## Ba2Au7Al12 (P-6, #174)
r2SCAN results
imaginary dielectric function ε2 (interband only) at 3 eV: 15
imaginary dielectric function ε2 (interband only) at 5 eV: 4.5